Computed values

freestanding (100)-oriented brookite (Pbca) TiO$_2$ film 6 cation layers thick, indexed on a 9.2 × 5.4 × 5.1 Å cell, with 1 NH3 taken up on each face per 28 Å² cell by r²SCAN+rVV10 (remark: not checked against measurements) -> effective coordination number (ECN) in cation layer 1 from the surface, top and bottom averaged 4.9, effective coordination number (ECN) in cation layer 2 from the surface, top and bottom averaged 5.9, effective coordination number (ECN) in cation layer 3 from the surface, top and bottom averaged 5.8
freestanding (111)-oriented HfO$_2$ thin film 5 cation layers thick, cut from the ferroelectric orthorhombic Pca2_1 phase, polar axis c, 1×2 cell, with 1 × (OH⁻ added on the positive face and H⁺ added on the negative face) per 90 Å² cell by r²SCAN+rVV10 (remark: not checked against measurements) -> eff. coordination no., cation layer 1 from the positive-polarization side 5.9, eff. coordination no., cation layer 2 from the positive-polarization side 6.7, eff. coordination no., cation layer 3 from the positive-polarization side 6.8, eff. coordination no., cation layer 4 from the positive-polarization side 6.8, eff. coordination no., cation layer 5 from the positive-polarization side 5.8
a free-standing (101) film of 5 cation layers cut from tetragonal (P42/nmc) ZrO2, indexed on a 3.6 × 3.6 × 5.2 Å cell, at -3% biaxial strain, bare by r²SCAN+rVV10 (remark: not checked against measurements) -> effective coordination number (ECN) in cation layer 1 from the surface, top and bottom averaged 6.5, effective coordination number (ECN) in cation layer 2 from the surface, top and bottom averaged 7.2, effective coordination number (ECN) in cation layer 3 from the surface, top and bottom averaged 7.0
a free-standing (100) film of 16 cation layers cut from tetragonal (P42/nmc) Hf0.5Zr0.5O2, indexed on a 3.6 × 3.6 × 5.2 Å cell, Hf and Zr in alternate planes, bare by r²SCAN+rVV10 (remark: not checked against measurements) -> effective coordination number (ECN) in cation layer 1 from the surface, top and bottom averaged 5.6, effective coordination number (ECN) in cation layer 2 from the surface, top and bottom averaged 6.6, effective coordination number (ECN) in cation layer 3 from the surface, top and bottom averaged 6.1, effective coordination number (ECN) in cation layer 4 from the surface, top and bottom averaged 6.65, effective coordination number (ECN) in cation layer 5 from the surface, top and bottom averaged 6.35, effective coordination number (ECN) in cation layer 6 from the surface, top and bottom averaged 6.7
free-standing (01$\bar{1}$2)-cut membrane of corundum-structured Al$_2$O$_3$ (R$\bar{3}$c) comprising 8 cationic layers, indexed on a 4.8 × 4.8 × 13.0 Å cell, with 1 HCl taken up on each face per 24 Å² cell by r²SCAN+rVV10 (remark: not checked against measurements) -> effective coordination number (ECN) in cation layer 1 from the surface, top and bottom averaged 5.1, effective coordination number (ECN) in cation layer 2 from the surface, top and bottom averaged 5.8, effective coordination number (ECN) in cation layer 3 from the surface, top and bottom averaged 5.8, effective coordination number (ECN) in cation layer 4 from the surface, top and bottom averaged 5.8
(10$\bar{1}$0)-cut slab of B4 (wurtzite, P63mc) ZnO with 6 cationic layers and vacuum on both sides, 2×1 cell, with 2 × (O replaced by NH) on each face per 34 Å² cell by r²SCAN+rVV10 (remark: not checked against measurements) -> effective coordination number (ECN) in cation layer 1 from the surface, top and bottom averaged 3.4, effective coordination number (ECN) in cation layer 2 from the surface, top and bottom averaged 4.0, effective coordination number (ECN) in cation layer 3 from the surface, top and bottom averaged 4.0
substrate-free cubic CeO$_2$ film (Fm-3m fluorite phase, (100) orientation, 7 cation layers), bare by r²SCAN+rVV10 (remark: not checked against measurements) -> effective coordination number (ECN) in cation layer 1 from the surface, top and bottom averaged 5.3, effective coordination number (ECN) in cation layer 2 from the surface, top and bottom averaged 7.5, effective coordination number (ECN) in cation layer 3 from the surface, top and bottom averaged 7.9, effective coordination number (ECN) in cation layer 4 from the surface, top and bottom averaged 7.9
free-standing (0001) film of 6 cation layers cut from layered hexagonal (P63/mmc) AlN, indexed on a 3.3 × 3.3 × 4.1 Å cell, bare by r²SCAN+rVV10 (remark: not checked against measurements) -> effective coordination number (ECN) in cation layer 1 from the surface, top and bottom averaged 3.9, effective coordination number (ECN) in cation layer 2 from the surface, top and bottom averaged 4.6, effective coordination number (ECN) in cation layer 3 from the surface, top and bottom averaged 4.7
(10$\bar{1}$0)-cut slab of B4 (wurtzite, P63mc) GaN with 6 cationic layers and vacuum on both sides, at +2% biaxial strain, bare by r²SCAN+rVV10 (remark: not checked against measurements) -> effective coordination number (ECN) in cation layer 1 from the surface, top and bottom averaged 3.4, effective coordination number (ECN) in cation layer 2 from the surface, top and bottom averaged 4.0, effective coordination number (ECN) in cation layer 3 from the surface, top and bottom averaged 4.0
a free-standing (001) film of 6 cation layers cut from β (C2/m) Ga2O3, indexed on a 12.2 × 3.0 × 5.8 Å cell, 2×1 cell, with 2 H2O taken up on each face per 37 Å² cell by r²SCAN+rVV10 (remark: not checked against measurements) -> effective coordination number (ECN) in cation layer 1 from the surface, top and bottom averaged 4.9, effective coordination number (ECN) in cation layer 2 from the surface, top and bottom averaged 4.9, effective coordination number (ECN) in cation layer 3 from the surface, top and bottom averaged 4.9